DFT results

Task: estimate the DFT-LDA result for TiS2 (P-3m1) (-1.2% biaxial strain in the (0001) plane).
Answer: lowest optical-branch frequency at the BZ center (negative for an imaginary mode) 203.4 cm⁻¹

Q: What does DFT (PBEsol) give for Ge1 Sc2 Se2 Te2 (I-4m2) (remark: doubtful: the gap is so narrow that the bands may be inverted)?
A: The hole effective mass (harmonic mean over directions) is 0.239 mₑ.